- Ba$_{4}$InNb$_{3}$O$_{12}$ (Im$\bar{3}$m, No. 229): DFT-r2SCAN field gradient Vzz (Ba) 0.78 ×10²¹ V/m², field gradient's asymmetry (Ba) 0.00, quadrupole coupling size (Ba) 4.43 MHz, highest NQR line (Ba) 2.22 MHz, field gradient Vzz (In) 0.00 ×10²¹ V/m², field gradient Vzz (Nb) -5.21 ×10²¹ V/m²